Simulation summary

BaAg2Ga2 [No. 139] / r2SCAN meta-GGA (remark: metallic, and in good metals electrons carry most of the heat) / ratio of bulk modulus to shear modulus: 2.66 / speed of longitudinal sound waves: 3.47 km s⁻¹ / shear wave velocity: 1.74 km s⁻¹ / mean acoustic wave velocity: 1.95 km s⁻¹ / TD: 203 K / minimum phonon thermal conductivity: 0.47 W/m-K
Ba2LaO3 [No. 71] / r2SCAN meta-GGA (remark: metallic, and in good metals electrons carry most of the heat) / ratio of bulk modulus to shear modulus: 1.97 / speed of longitudinal sound waves: 4.76 km s⁻¹ / shear wave velocity: 2.62 km s⁻¹ / mean acoustic wave velocity: 2.92 km s⁻¹ / TD: 323 K / minimum phonon thermal conductivity: 0.77 W/m-K
La2TiRh4P3 [No. 115] / r2SCAN meta-GGA (remark: metallic, and in good metals electrons carry most of the heat) / ratio of bulk modulus to shear modulus: 2.67 / speed of longitudinal sound waves: 5.43 km s⁻¹ / shear wave velocity: 2.71 km s⁻¹ / mean acoustic wave velocity: 3.05 km s⁻¹ / TD: 351 K / minimum phonon thermal conductivity: 0.90 W/m-K
Y2Rh2Ge [C2/c] / r2SCAN meta-GGA (remark: metallic, and in good metals electrons carry most of the heat) / ratio of bulk modulus to shear modulus: 3.33 / speed of longitudinal sound waves: 4.55 km s⁻¹ / shear wave velocity: 2.11 km s⁻¹ / mean acoustic wave velocity: 2.37 km s⁻¹ / TD: 261 K / minimum phonon thermal conductivity: 0.67 W/m-K
Zr5Sn2C3 [No. 166] / r2SCAN meta-GGA (remark: metallic, and in good metals electrons carry most of the heat) / ratio of bulk modulus to shear modulus: 1.48 / speed of longitudinal sound waves: 6.33 km s⁻¹ / shear wave velocity: 3.78 km s⁻¹ / mean acoustic wave velocity: 4.18 km s⁻¹ / TD: 483 K / minimum phonon thermal conductivity: 1.2 W/m-K
Pd2Pt9Ag [P4/mmm] / r2SCAN meta-GGA (remark: metallic, and in good metals electrons carry most of the heat) / ratio of bulk modulus to shear modulus: 3.71 / speed of longitudinal sound waves: 4.16 km s⁻¹ / shear wave velocity: 1.85 km s⁻¹ / mean acoustic wave velocity: 2.09 km s⁻¹ / TD: 251 K / minimum phonon thermal conductivity: 0.71 W/m-K
tetragonal Gd2Mo3O12 / r2SCAN meta-GGA / ratio of bulk modulus to shear modulus: 2.03 / speed of longitudinal sound waves: 4.80 km s⁻¹ / shear wave velocity: 2.62 km s⁻¹ / mean acoustic wave velocity: 2.92 km s⁻¹ / TD: 336 K / minimum phonon thermal conductivity: 0.83 W/m-K
Ba4SrAu2O8 [No. 139] / r2SCAN meta-GGA / ratio of bulk modulus to shear modulus: 2.85 / speed of longitudinal sound waves: 4.16 km s⁻¹ / shear wave velocity: 2.03 km s⁻¹ / mean acoustic wave velocity: 2.28 km s⁻¹ / TD: 264 K / minimum phonon thermal conductivity: 0.69 W/m-K
Gd11Y5O24 [No. 5] / r2SCAN meta-GGA / ratio of bulk modulus to shear modulus: 2.36 / speed of longitudinal sound waves: 5.72 km s⁻¹ / shear wave velocity: 2.97 km s⁻¹ / mean acoustic wave velocity: 3.33 km s⁻¹ / TD: 397 K / minimum phonon thermal conductivity: 1.0 W/m-K
BaSr2Zn2 [No. 127] / r2SCAN meta-GGA (remark: metallic, and in good metals electrons carry most of the heat) / ratio of bulk modulus to shear modulus: 1.87 / speed of longitudinal sound waves: 2.93 km s⁻¹ / shear wave velocity: 1.64 km s⁻¹ / mean acoustic wave velocity: 1.83 km s⁻¹ / TD: 164 K / minimum phonon thermal conductivity: 0.31 W/m-K
LiNd2OsO6 [P21/c] / r2SCAN meta-GGA / ratio of bulk modulus to shear modulus: 2.04 / speed of longitudinal sound waves: 5.06 km s⁻¹ / shear wave velocity: 2.75 km s⁻¹ / mean acoustic wave velocity: 3.07 km s⁻¹ / TD: 398 K / minimum phonon thermal conductivity: 1.1 W/m-K
NbW3S8 [No. 25] / r2SCAN+rVV10 (remark: metallic, and in good metals electrons carry most of the heat) / ratio of bulk modulus to shear modulus: 1.54 / speed of longitudinal sound waves: 4.08 km s⁻¹ / shear wave velocity: 2.41 km s⁻¹ / mean acoustic wave velocity: 2.67 km s⁻¹ / TD: 301 K / minimum phonon thermal conductivity: 0.71 W/m-K
ordered Hf0.75Zr2.25O [No. 155] / r2SCAN meta-GGA (remark: metallic, and in good metals electrons carry most of the heat) / ratio of bulk modulus to shear modulus: 2.06 / speed of longitudinal sound waves: 5.36 km s⁻¹ / shear wave velocity: 2.91 km s⁻¹ / mean acoustic wave velocity: 3.25 km s⁻¹ / TD: 371 K / minimum phonon thermal conductivity: 0.91 W/m-K
SrMg4Ni [No. 51] / r2SCAN meta-GGA (remark: metallic, and in good metals electrons carry most of the heat) / ratio of bulk modulus to shear modulus: 1.82 / speed of longitudinal sound waves: 4.75 km s⁻¹ / shear wave velocity: 2.67 km s⁻¹ / mean acoustic wave velocity: 2.97 km s⁻¹ / TD: 307 K / minimum phonon thermal conductivity: 0.67 W/m-K
Fe3O4F2 [No. 12] / r2SCAN+U / ratio of bulk modulus to shear modulus: 2.11 / speed of longitudinal sound waves: 7.42 km s⁻¹ / shear wave velocity: 4.00 km s⁻¹ / mean acoustic wave velocity: 4.46 km s⁻¹ / TD: 604 K / minimum phonon thermal conductivity: 1.8 W/m-K
Y4Fe3B6 [No. 12] / r2SCAN meta-GGA (remark: metallic, and in good metals electrons carry most of the heat) / ratio of bulk modulus to shear modulus: 2.34 / speed of longitudinal sound waves: 5.46 km s⁻¹ / shear wave velocity: 2.85 km s⁻¹ / mean acoustic wave velocity: 3.18 km s⁻¹ / TD: 394 K / minimum phonon thermal conductivity: 1.1 W/m-K
Cs3Nb2Br9 [No. 194] / r2SCAN+rVV10 / ratio of bulk modulus to shear modulus: 1.74 / speed of longitudinal sound waves: 2.48 km s⁻¹ / shear wave velocity: 1.41 km s⁻¹ / mean acoustic wave velocity: 1.57 km s⁻¹ / TD: 145 K / minimum phonon thermal conductivity: 0.29 W/m-K
La2Se2S [No. 36] / r2SCAN+rVV10 / ratio of bulk modulus to shear modulus: 2.35 / speed of longitudinal sound waves: 4.14 km s⁻¹ / shear wave velocity: 2.16 km s⁻¹ / mean acoustic wave velocity: 2.42 km s⁻¹ / TD: 237 K / minimum phonon thermal conductivity: 0.51 W/m-K
pyrochlore Sc2Si2O7 [No. 227] / r2SCAN meta-GGA / ratio of bulk modulus to shear modulus: 1.62 / speed of longitudinal sound waves: 10.7 km s⁻¹ / shear wave velocity: 6.20 km s⁻¹ / mean acoustic wave velocity: 6.88 km s⁻¹ / TD: 981 K / minimum phonon thermal conductivity: 2.9 W/m-K
Nb2Co2Pt [No. 127] / r2SCAN meta-GGA (remark: metallic, and in good metals electrons carry most of the heat) / ratio of bulk modulus to shear modulus: 2.08 / speed of longitudinal sound waves: 5.61 km s⁻¹ / shear wave velocity: 3.04 km s⁻¹ / mean acoustic wave velocity: 3.39 km s⁻¹ / TD: 417 K / minimum phonon thermal conductivity: 1.1 W/m-K
Sc3Cu2Al [P4/mmm] / r2SCAN meta-GGA (remark: metallic, and in good metals electrons carry most of the heat) / ratio of bulk modulus to shear modulus: 1.91 / speed of longitudinal sound waves: 5.84 km s⁻¹ / shear wave velocity: 3.24 km s⁻¹ / mean acoustic wave velocity: 3.61 km s⁻¹ / TD: 412 K / minimum phonon thermal conductivity: 1.0 W/m-K
BaNiCuAl5 [No. 44] / r2SCAN meta-GGA (remark: metallic, and in good metals electrons carry most of the heat) / ratio of bulk modulus to shear modulus: 1.27 / speed of longitudinal sound waves: 5.91 km s⁻¹ / shear wave velocity: 3.67 km s⁻¹ / mean acoustic wave velocity: 4.04 km s⁻¹ / TD: 455 K / minimum phonon thermal conductivity: 1.1 W/m-K
η-Nb4Ni2C / r2SCAN meta-GGA (remark: metallic, and in good metals electrons carry most of the heat) / ratio of bulk modulus to shear modulus: 2.26 / speed of longitudinal sound waves: 6.45 km s⁻¹ / shear wave velocity: 3.40 km s⁻¹ / mean acoustic wave velocity: 3.80 km s⁻¹ / TD: 468 K / minimum phonon thermal conductivity: 1.3 W/m-K
wurtzite MgS [P63mc] / r2SCAN meta-GGA / ratio of bulk modulus to shear modulus: 2.85 / speed of longitudinal sound waves: 6.52 km s⁻¹ / shear wave velocity: 3.19 km s⁻¹ / mean acoustic wave velocity: 3.58 km s⁻¹ / TD: 377 K / minimum phonon thermal conductivity: 0.90 W/m-K
C7H8Cl3N4ORe [No. 2] / r2SCAN+rVV10 / ratio of bulk modulus to shear modulus: 2.45 / speed of longitudinal sound waves: 2.90 km s⁻¹ / shear wave velocity: 1.49 km s⁻¹ / mean acoustic wave velocity: 1.67 km s⁻¹ / TD: 218 K / minimum phonon thermal conductivity: 0.63 W/m-K
CsPo2O6 [No. 227] / r2SCAN meta-GGA (remark: metallic, and in good metals electrons carry most of the heat) / ratio of bulk modulus to shear modulus: 1.54 / speed of longitudinal sound waves: 5.04 km s⁻¹ / shear wave velocity: 2.97 km s⁻¹ / mean acoustic wave velocity: 3.29 km s⁻¹ / TD: 373 K / minimum phonon thermal conductivity: 0.89 W/m-K
Sc2GaGe2 [No. 71] / r2SCAN meta-GGA (remark: metallic, and in good metals electrons carry most of the heat) / ratio of bulk modulus to shear modulus: 1.92 / speed of longitudinal sound waves: 5.32 km s⁻¹ / shear wave velocity: 2.95 km s⁻¹ / mean acoustic wave velocity: 3.29 km s⁻¹ / TD: 370 K / minimum phonon thermal conductivity: 0.89 W/m-K
Ir3S8 [No. 148] / r2SCAN meta-GGA / ratio of bulk modulus to shear modulus: 1.39 / speed of longitudinal sound waves: 5.69 km s⁻¹ / shear wave velocity: 3.44 km s⁻¹ / mean acoustic wave velocity: 3.81 km s⁻¹ / TD: 443 K / minimum phonon thermal conductivity: 1.1 W/m-K
BaAg2SiTe2S2 [No. 5] / r2SCAN+rVV10 / ratio of bulk modulus to shear modulus: 2.94 / speed of longitudinal sound waves: 3.22 km s⁻¹ / shear wave velocity: 1.56 km s⁻¹ / mean acoustic wave velocity: 1.75 km s⁻¹ / TD: 174 K / minimum phonon thermal conductivity: 0.39 W/m-K
TaRh6Pt2 [No. 12] / r2SCAN meta-GGA (remark: metallic, and in good metals electrons carry most of the heat) / ratio of bulk modulus to shear modulus: 2.01 / speed of longitudinal sound waves: 5.51 km s⁻¹ / shear wave velocity: 3.01 km s⁻¹ / mean acoustic wave velocity: 3.36 km s⁻¹ / TD: 411 K / minimum phonon thermal conductivity: 1.1 W/m-K
La8MgAg2 [No. 12] / r2SCAN meta-GGA (remark: metallic, and in good metals electrons carry most of the heat) / ratio of bulk modulus to shear modulus: 2.23 / speed of longitudinal sound waves: 2.96 km s⁻¹ / shear wave velocity: 1.57 km s⁻¹ / mean acoustic wave velocity: 1.75 km s⁻¹ / TD: 163 K / minimum phonon thermal conductivity: 0.33 W/m-K
MgInF6 [No. 225] / r2SCAN meta-GGA (remark: metallic, and in good metals electrons carry most of the heat) / ratio of bulk modulus to shear modulus: 3.36 / speed of longitudinal sound waves: 5.62 km s⁻¹ / shear wave velocity: 2.60 km s⁻¹ / mean acoustic wave velocity: 2.92 km s⁻¹ / TD: 343 K / minimum phonon thermal conductivity: 0.93 W/m-K